Calculated properties

* rutile GeO2 in P42/mnm, Na on Ge's site: DD-RSH-CAM distance from the Na atom to its nearest neighbour, O (charge -1) 2.07 Å, displacement of the Na atom from the lattice site (charge -1) 0.00 Å, distance from the Na atom to its nearest neighbour, O (charge -2) 2.06 Å, displacement of the Na atom from the lattice site (charge -2) 0.04 Å, distance from the Na atom to its nearest neighbour, O (charge -3) 2.08 Å, displacement of the Na atom from the lattice site (charge -3) 0.00 Å